Calculated properties

When the recoil ejection of SiF2 from the surface of bare p(2×2) buckled-dimer (100) surface of silicon modified by adding 5.1 HF per square nanometer (SiF<sub>2</sub> group with 2 Si–Si bonds to the solid and its Si at 1.37 Å below the outermost atom, launched as a whole along the outward normal, 1.18 nm² surface cell, T = 0 K) is calculated with DFT-r2SCAN (remark: Bader's method divides the host's own bonds unreliably), the net Bader charge of the kicked silicon atom prior to recoil is 1.43 e and the pre-recoil average Bader net charge of the silicon atoms bonded to it is 0.08 e.